Calculated properties

Calculations on the (110) face of ordered In0.5Al0.5N (I-42d, no. 122) (5.0 Å slab) with PBE0@PBE yield an E_vac − E_CBM of 3.78 eV.